{"compound": "Ag2 Cu1 Sn1", "space_group": "Pmm2", "method": "r2SCAN+rVV10", "density of states N(E) averaged over approximately EF ± 0.2 eV [states/eV per atom]": 0.255}
{"compound": "Cs2 Cu1 F6", "space_group": "Fm-3m", "system": "-2% uniaxial strain along [111]", "method": "vdW-DF-cx", "density of states N(E) averaged over approximately EF ± 0.2 eV [states/eV per atom]": 0.946, "maximum atom-resolved spin moment [μ_B]": 0.000}
{"compound": "Mo1 N1 Ru1", "space_group": "I-4m2", "system": "at 12 GPa", "method": "GGA-PBE", "density of states N(E) averaged over approximately EF ± 0.2 eV [states/eV per atom]": 0.801}
{"compound": "TaPtS4", "space_group": "P2/m", "system": "on the lattice of TaPtSe4", "method": "DFT-LDA", "density of states N(E) averaged over approximately EF ± 0.2 eV [states/eV per atom]": 0.536}
{"compound": "Bi2 Cu1 Sn1", "space_group": "C2/m", "system": "at 0.5 GPa", "method": "PBE+D3(BJ)", "density of states N(E) averaged over approximately EF ± 0.2 eV [states/eV per atom]": 0.515, "average vF [10⁵ m/s]": 9.805}
{"compound": "HfZrTaSe6", "system": "sheet, +1.5% biaxial strain in its plane", "method": "GGA-PBE", "density of states N(E) averaged over approximately EF ± 0.2 eV [states/eV per atom]": 0.325}
{"compound": "Re1 Se4 Zr1", "space_group": "P-6m2", "system": "+2.4% uniaxial strain along [11-20], other dimensions held", "method": "PBE+D3(BJ)", "density of states N(E) averaged over approximately EF ± 0.2 eV [states/eV per atom]": 0.586, "strain energy per atom [meV atom⁻¹]": 3.398, "uniaxial stress σ (positive in tension) [GPa]": 2.506}
{"compound": "BiSbN2Cl2", "space_group": "Cmmm", "method": "WC", "remark": "doubtful", "density of states N(E) averaged over approximately EF ± 0.2 eV [states/eV per atom]": 0.282}
{"compound": "C3Si5", "space_group": "Pm", "method": "GGA-PBEsol", "density of states N(E) averaged over approximately EF ± 0.2 eV [states/eV per atom]": 0.157}
{"compound": "Nb2 S1 Se2 Te1", "space_group": "P3m1", "method": "GGA-PBEsol", "density of states N(E) averaged over approximately EF ± 0.2 eV [states/eV per atom]": 0.958}
{"compound": "C1 N1 Zr2", "space_group": "P4/mmm", "method": "GGA-PBE", "density of states N(E) averaged over approximately EF ± 0.2 eV [states/eV per atom]": 0.249, "average vF [10⁵ m/s]": 8.074}
{"compound": "Al2 Co1 Ru1", "space_group": "Fm-3m", "system": "at 5 GPa", "method": "GGA-PBEsol", "density of states N(E) averaged over approximately EF ± 0.2 eV [states/eV per atom]": 0.488, "average vF [10⁵ m/s]": 4.874}
{"compound": "NbOTe", "space_group": "Cmmm", "method": "WC", "density of states N(E) averaged over approximately EF ± 0.2 eV [states/eV per atom]": 0.721}
{"compound": "Nb1 Sb2", "space_group": "C2/m", "system": "+1.6% biaxial strain in the (010) plane", "method": "r2SCAN meta-GGA", "remark": "doubtful", "density of states N(E) averaged over approximately EF ± 0.2 eV [states/eV per atom]": 0.140}
{"compound": "NiAs-type FeTe", "lab value": "FeTe (P4/nmm): ordered moment 2 μB (for Fe, approximate, slightly off-stoichiometric)", "method": "GGA-PBE", "density of states N(E) averaged over approximately EF ± 0.2 eV [states/eV per atom]": 0.995, "average vF [10⁵ m/s]": 2.811, "spin polarization ratio near the Fermi energy [%]": -33.59, "maximum atom-resolved spin moment [μ_B]": 1.884}
{"compound": "Pb1 Pd2 Y2", "space_group": "P4/mbm", "method": "GGA-PBEsol", "remark": "doubtful", "density of states N(E) averaged over approximately EF ± 0.2 eV [states/eV per atom]": 0.561}
{"compound": "Ag2 Cu4 Ga1 Sn1", "space_group": "Amm2", "method": "r2SCAN meta-GGA", "density of states N(E) averaged over approximately EF ± 0.2 eV [states/eV per atom]": 0.253}
{"compound": "In2BAl2As5", "space_group": "R3m", "method": "DFT-LDA", "remark": "doubtful", "density of states N(E) averaged over approximately EF ± 0.2 eV [states/eV per atom]": 0.034}
{"compound": "Co1 Cu1 Pt1", "space_group": "P3m1", "method": "GGA-PBE", "density of states N(E) averaged over approximately EF ± 0.2 eV [states/eV per atom]": 0.915, "spin polarization ratio near the Fermi energy [%]": -62.27, "maximum atom-resolved spin moment [μ_B]": 1.771}
{"compound": "Ge1 S4 Sb2", "space_group": "R-3m", "method": "GGA-PBEsol", "density of states N(E) averaged over approximately EF ± 0.2 eV [states/eV per atom]": 0.380}
{"compound": "Hf4TiC2N3", "space_group": "R3m", "system": "+1.5% uniaxial strain along [0001]", "method": "GGA-PBEsol", "density of states N(E) averaged over approximately EF ± 0.2 eV [states/eV per atom]": 0.257, "strain energy per atom [meV atom⁻¹]": 3.485, "uniaxial stress σ (positive in tension) [GPa]": 6.432}
{"compound": "As3 Bi5", "space_group": "R3m", "system": "on the lattice of Sb5As3", "method": "r2SCAN+rVV10", "remark": "doubtful", "density of states N(E) averaged over approximately EF ± 0.2 eV [states/eV per atom]": 0.091}
{"compound": "β′-ZnCu", "lab value": "shear modulus 36.9 GPa (298 K, Hill average of single-crystal elastic constants, ultrasonic); ZnCu (bcc): Young's modulus 98.067 GPa (polycrystal)", "method": "PW91", "density of states N(E) averaged over approximately EF ± 0.2 eV [states/eV per atom]": 0.244, "average vF [10⁵ m/s]": 13.06, "polycrystalline shear modulus in the Voigt-Reuss-Hill approximation [GPa]": 40.92, "isotropic Young's modulus in the Voigt–Reuss–Hill (VRH) scheme [GPa]": 110.0}
{"compound": "Nb1 Ta1 W2", "space_group": "P4mm", "method": "GGA-PBEsol", "density of states N(E) averaged over approximately EF ± 0.2 eV [states/eV per atom]": 0.596, "average vF [10⁵ m/s]": 7.230, "polycrystalline shear modulus in the Voigt-Reuss-Hill approximation [GPa]": 104.0, "isotropic Young's modulus in the Voigt–Reuss–Hill (VRH) scheme [GPa]": 274.7, "C11 [GPa]": 423.4, "C12 [GPa]": 178.6}